Calculated properties

We ran HSE06 ΔSCF on r²SCAN+rVV10 geometries on a surface In atom (bonded to 5 O, and to F of the adsorbate; 0.9 Å below the adsorbate-free surface's top heavy atom; one of 2 alike) beside reacted SiF4 (split into F3Si (on O) and F (on In)) on bare bixbyite In2O3(111) (coverage 0.56 per nm²) (remark: its lab check passed, but had no case like this; its calibration, in a metal, may not carry over; other products may be lower) and found that its core-level In 3d5/2 binding energy (from the vacuum level of the adsorbate-free surface, calibrated to one measured line) is 449.69 eV.